r2SCAN on HSE06 geometries predicts that a N-on-O substitution (NO) in anatase titanium dioxide (I4$_1$/amd) (charge 0, spin 1/2, about C2v symmetry, nucleus: Ti with 5 O at 1.92 to 2.00 Å and 1 N at 2.07 Å, 2.07 Å from the atom with the most spin) (remark: this charge is never the stable one; in a test radical the isotropic part was over 25% off the all-electron value) has an isotropic part of the ⁴⁷Ti hyperfine tensor of 4.80 MHz and a ⁴⁷Ti anisotropic hyperfine coupling b (A∥ = a + 2b) of -0.45 MHz.